HgAg2SiOTe3 in No. 8 | PBEsol | polycrystalline shear modulus in the Voigt-Reuss-Hill approximation: 9.89 GPa | E_Hill: 26.94 GPa | ν_VRH: 0.363 | polycrystalline longitudinal elastic wave velocity v_l: 2.680 km s⁻¹ | isotropic aggregate V_S: 1.244 km s⁻¹
ZrTi5W2Zn4 in I4/mmm | HSE06 | theoretical VBM–CBM gap: 0.00 eV
Fe3V in No. 139 | r²SCAN (remark: doubtful) | density of states within about 0.2 eV of the Fermi energy: 0.444 states/eV per atom | average v_F: 4.425 10⁵ m/s | spin polarisation in the vicinity of the Fermi level: -39.33 % | largest single-site spin moment (m_max): 2.708 Bohr magnetons
Cd2CsBO3Cl2 in No. 155 | MS1 | directionally averaged hole effective mass (harmonic mean): 2.169 m_e
SnZn2Ti3 in No. 123, fixed Ti3Zn2Ga cell | r2SCAN+SOC | density of states within about 0.2 eV of the Fermi energy: 0.781 states/eV per atom
GaNi2Pd in No. 123 | AM05+SOC | net magnetic moment μ: 0.18 Bohr magnetons per atom
CoSrO6Br in No. 149 | HSE06 | volume: 12.3 Å³/atom
Au2InSb in No. 166 | PBEsol | volume: 22.3 Å³/atom